formula & system & theory & remark & result \\
\hline
bare α-Al2O3(0001) & etch step *AlF2 + HF(g) → *AlF2-F + H (on 1 O) (HF splitting its H-F bond; once the site has reacted with 2 HF), 1.37 nm² cell & HSE06-D3(BJ)//r2SCAN+rVV10 & not checked against measurements & reaction energy (from the separated reactants to the product) -3.27 eV \\
H-transfer step from adsorbed CH$_{3}$CH$_{2}$CH$_{2}$C to the Co(0001) surface, CH$_{3}$CH$_{2}$CH$_{2}$C* → CH$_{3}$CH$_{2}$CHC* + H* & - & rev-vdW-DF2 & not checked against measurements & reaction energy (each species adsorbed separately) -0.01 eV \\
detachment of a C atom from a C6* chain to give CCCCC* + C* on NiSi$_{2}$(111) with Si termination & chain-C6: a chain of bare carbon atoms & RPBE//rev-vdW-DF2 & not checked against measurements; the surface itself rearranges & reaction energy (each species adsorbed separately) 1.49 eV \\
Al(CH$_{3}$)$_{2}$Cl* + IrCl(CO)$_{3}$* → Al(CH$_{3}$)$_{2}$Cl$_{2}$* + Ir(CO)$_{3}$* on IrAl(110) (Al/Ir termination) & - & rev-vdW-DF2 & this method puts whole depositions too far uphill & reaction energy (each species adsorbed separately) -0.01 eV \\
the reaction CH3NH2* → CH3NH* + H* on Ru(10-11) & - & r2SCAN+rVV10//rev-vdW-DF2 & not checked against measurements & reaction energy (each species adsorbed separately) -0.55 eV \\
the reaction TiCl4* + H* → TiCl3* + HCl* on Si-terminated C49-TiSi2(021) (axes a < c < b) & - & optB88-vdW//rev-vdW-DF2 & this method puts whole depositions too far uphill; the surface itself rearranges & reaction energy (each species adsorbed separately) 0.34 eV \\
TiN(111) + 1 ML O (next-layer N sites) + 1/3 ML H (on O) & reaction O-H* + MoO2Br2 → O-MoOBr2(OH)*, simulation cell cross-section 0.93 nm² & optB88-vdW//r2SCAN+rVV10 & not checked against measurements & reaction energy (from the separated reactants to the adsorbed products) -1.23 eV \\
Mo(110) with 5.4 Cl/nm² on the terrace & etch step *MoO2 + *Cl → MoO2Cl(g) (the Mo is an adatom, and takes Cl from the terrace), 1.12 nm^2 surface supercell & r2SCAN+rVV10 & not checked against measurements; the initial surface has a lower form; the open-shell product is less sure & reaction energy (to the separated products) 5.05 eV \\
reaction Mo(NH2)* → Mo* + NH2* on Mo/N-terminated β-Mo2N(001) & - & optB88-vdW//rev-vdW-DF2 & this method puts whole depositions too far uphill & reaction energy (each species adsorbed separately) 0.42 eV \\
Si(100)-(2×1), with one F on each dimer atom & etch step (*Ge)2SiF2 → the surface without it + SiF2(g) (SiF2 leaving; once the site has reacted with 1 F2; Ge in place of two of the site's Si neighbours), 1.18 nm² cell & RPBE//r2SCAN+rVV10 & r2SCAN+rVV10 missed its lab check on desorption & reaction energy (to the separated products) 1.49 eV; desorption energy of the gaseous product -0.13 eV \\
WF(a) → W(a) + F(a) dissociation step on the W(110) facet & - & optB88-vdW//rev-vdW-DF2 & this method puts whole depositions too far uphill & reaction energy (each species adsorbed separately) 0.61 eV \\
Al(CH$_{3}$CH(CH$_{2}$)CH$_{3}$)3* + TiBr$_{4}$* → Al(CH$_{3}$CH(CH$_{2}$)CH$_{3}$)3Br* + TiBr$_{3}$* on the Al-terminated Al$_{3}$Ti(110) surface & - & RPBE//rev-vdW-DF2 & this method puts whole depositions too far uphill; the program warned about an electronic state & reaction energy (each species adsorbed separately) -0.23 eV \\
β-Si$_{3}$N$_{4}$ (0001) surface with NH$_{2}$ and NH densities of 6.0 and 6.0 nm⁻², respectively & reaction N-AlMe2* + NH3 + NH3 → N-AlMe(NH2)* + CH4 + NH3 (co-reactant's ligand exchange; following N-H* + AlMe3 → N-AlMe2* + CH4; the grafted Al is bonded to one N and two NH2 of the surface), periodic surface cell, 1.50 nm² & rev-vdW-DF2//r2SCAN+rVV10 & not checked against measurements; other bonds change too & reaction energy (from the separated reactants to the separated products) -0.60 eV; reaction energy (from the separated reactants to the adsorbed products, before desorption) -1.08 eV; desorption energy of both gaseous products 0.48 eV \\
OH-terminated amorphous HfO$_{2}$ (6.7 OH nm⁻²) & reaction O-[C3H9Si]* + Hf(MeCp)2Me(OMe) → O-Hf(MeCp)2(OMe)* + [C3H9Si]Me (Hf(MeCp)2Me(OMe) = methoxo(methyl)bis(methylcyclopentadienyl)hafnium) at a full inhibitor layer of (dimethylamino)trimethylsilane (bound by SiMe3(NMe2) + H* → SiC3H9* + C2H7N; 2.5 per nm²), simulation cell cross-section 1.19 nm² & rev-vdW-DF2//r2SCAN+rVV10 & not checked against measurements; one patch of a glass that a learned potential made & reaction energy (from the separated reactants to the adsorbed products) -0.22 eV; reaction energy (from the separated reactants to the separated products) -0.36 eV \\
(CH$_{3}$)$_{3}$CN* → CH$_{3}$C(CH$_{2}$)(CH$_{3}$)N* + H* on the Si-terminated TaSi$_{2}$(10$\bar{1}$2) surface & - & rev-vdW-DF2 & not checked against measurements & reaction energy (each species adsorbed separately) -0.34 eV \\
CH$_{2}$* + O* -> CH* + OH* on Ir (211) & - & r2SCAN+rVV10//rev-vdW-DF2 & not checked against measurements & reaction energy (each species adsorbed separately) -0.19 eV \\
reaction NbHCp2* → NbCp2* + H* on Si-terminated NbSi2(10-12) & - & rev-vdW-DF2 & this method puts whole depositions too far uphill & reaction energy (each species adsorbed separately) -0.01 eV \\
the reaction SiO* → O* + Si* on Ru/Si-terminated CsCl-type RuSi(110) & - & RPBE//rev-vdW-DF2 & not checked against measurements; a pose that displaces a surface atom is lower & reaction energy (each species adsorbed separately) 0.78 eV \\
native cobalt oxide, modelled as wurtzite CoO(0001) with 5.7 bridging OH/nm² & reaction Ru(tmm)(CO)3 → C7H5O3Ru* + H* (by C-H scission, and then H2O leaves to the gas, taking the surface's OH with it; Ru(tmm)(CO)3 = tricarbonyl(trimethylenemethane)ruthenium), simulation cell cross-section 1.40 nm² & rev-vdW-DF2//r2SCAN+rVV10 & not checked against measurements; this method nearly closes the oxide's gap & reaction energy (from the separated reactants to the adsorbed products, with the surface annealed) -0.16 eV; reaction energy (from the separated reactants to the separated products, with the surface annealed) 0.94 eV; desorption energy of the gaseous product 1.10 eV \\
Cl-transfer step from adsorbed SiCl$_{2}$ to the Rh(211) surface, SiCl$_{2}$* → SiCl* + Cl* & - & rev-vdW-DF2 & not checked against measurements & reaction energy (each species adsorbed separately) -1.20 eV \\
model SiOCH: methylated a-SiO$_{2}$, 2.8 Si-CH$_{3}$ nm⁻², 1.4 OH nm⁻² & reaction acetone → C3H6O(CH3)* (in which the surface's Si-C bond parts, with what it took from the surface in brackets), simulation cell cross-section 1.45 nm² & HSE06-D3(BJ)//r2SCAN+rVV10 & not checked against measurements; one patch of a glass that a learned potential made; the slab may have a lower form & reaction energy (from the separated reactants to the adsorbed products) -1.52 eV \\
CH$_{3}$C(CH$_{2}$)NC(a) → CH$_{3}$C(CH)NC(a) + H(a) on NiSi(111)-Ni/Si & - & optB88-vdW//rev-vdW-DF2 & not checked against measurements; the surface itself rearranges & reaction energy (each species adsorbed separately) 0.10 eV \\
the reaction Al(dmap)Cl* → Al(dmap)* + Cl* on Al-terminated θ-CuAl2(001) & dmap: 1-dimethylamino-2-propoxide & rev-vdW-DF2 & this method puts whole depositions too far uphill & reaction energy (each species adsorbed separately) 0.38 eV \\
the reaction CHNH2* → NH2* + CH* on Ni-terminated δ-Ni2Si(100) (axes b < a < c) & - & rev-vdW-DF2 & not checked against measurements & reaction energy (each species adsorbed separately) -0.32 eV \\
Al(C$_{2}$H$_{5}$)Cl(a) → Al(C$_{2}$H$_{5}$)(a) + Cl(a) on NiAl(110)-Al/Ni & - & optB88-vdW//rev-vdW-DF2 & this method puts whole depositions too far uphill & reaction energy (each species adsorbed separately) 0.49 eV \\
otherwise clean Si(001)-2×1 with rebonded SB steps & reaction CH3* + H* → CH4(g) (recombinative desorption) at the two atoms of the upper terrace's last dimer (Ge-CH3 and Ge-H), 4.73 nm² cell & RPBE//r2SCAN+rVV10 & not checked against measurements; a structure isn't fully relaxed; other bonds change too; the steps were kept buckled, though a level form with spins is lower in some methods; the surface rearranged as it relaxed & reaction energy (to the separated products) 0.31 eV; reaction energy (to the adsorbed products, before desorption) 0.38 eV; desorption energy of the gaseous product -0.07 eV \\
loss of one Br atom from adsorbed AlBrCl2 to the Al/Sc-terminated Al3Sc(111) surface, leaving AlCl2* and Br* & - & RPBE//rev-vdW-DF2 & this method puts whole depositions too far uphill & reaction energy (each species adsorbed separately) -0.22 eV \\
surface reaction SiH$_{3}$OC(CH$_{3}$)(CHC(CH$_{3}$)(O))(ads) → acac(ads) + SiH$_{3}$(ads) on PtSi(011) with Si termination (lattice parameters b < a < c) & acac: acetylacetonate & rev-vdW-DF2 & not checked against measurements; a lower, chelated state may have been missed & reaction energy (each species adsorbed separately) -0.15 eV \\
the reaction Ti(N(CH3)2)(Cp)* → Ti(Cp)* + N(CH3)2* on Si-terminated TiSi(210) (axes b < c < a) & - & optB88-vdW//rev-vdW-DF2 & this method puts whole depositions too far uphill & reaction energy (each species adsorbed separately) 0.82 eV \\
elementary step *SiClN(C(CH$_{3}$)(NCH(CH$_{3}$)$_{2}$))(CH(CH$_{3}$)$_{2}$) → *SiN(C(CH$_{3}$)(NCH(CH$_{3}$)$_{2}$))(CH(CH$_{3}$)$_{2}$) + *Cl on the Co/Si termination of CoSi(100) & - & rev-vdW-DF2 & not checked against measurements & reaction energy (each species adsorbed separately) 0.17 eV \\
the reaction Ta(NH3)F3* → Ta(NH2)(HF)F2* on N-terminated ε-TaN(10-11) & - & r2SCAN+rVV10//rev-vdW-DF2 & this method puts whole depositions too far uphill & reaction energy (each species adsorbed separately) 1.29 eV \\
HCN(a) → CH(a) + N(a) on RhAl(110)-Al/Rh & - & RPBE//rev-vdW-DF2 & not checked against measurements & reaction energy (each species adsorbed separately) 0.94 eV \\